Calculated properties

According to PBE+D3, Si(NH3)H2I2 [Pmn2_1] has an E_form of -0.30 eV per atom. According to r2SCAN meta-GGA, LaCo2Al3 [Cmcm] has an E_form of -0.46 eV per atom. According to r2SCAN meta-GGA, K2BaOsO6 [Fm-3m] has an E_form of -1.77 eV per atom. Experimentally, VS (P63/mmc) has a formation enthalpy of -188 kJ/mol (B8, 298 K). At the r2SCAN+rVV10 level, VS [P63/mmc] shows an E_form of -1.34 eV per atom. According to DFT (PBE), LaZnBiO [P4/nmm] has an E_form of -1.64 eV per atom. According to DFT (PBE), ZnIn2S4 [R-3m] has an E_form of -0.51 eV per atom. Experiment gives Bi2O3 (P21/c) a formation enthalpy of -573.9 kJ/mol. According to r2SCAN meta-GGA, epsilon-Bi2O3 [Pccn] has an E_form of -1.28 eV per atom. According to r2SCAN meta-GGA, SrCu2Pb2 [P4/nmm] has an E_form of -0.21 eV per atom. At the r2SCAN+rVV10 level, Hf2Zr3Pt3B [P6_3/mcm] shows an E_form of -0.94 eV per atom. At the r2SCAN meta-GGA level, lithium molybdenum selenide (LiMo3Se3) [Pmna] shows an E_form of -0.73 eV per atom. According to r2SCAN meta-GGA, Li5MnN4 [Pmmn] has an E_form of -0.59 eV per atom. According to DFT (PBE), Mg4Mo3O13 [I-42m] has an E_form of -2.27 eV per atom.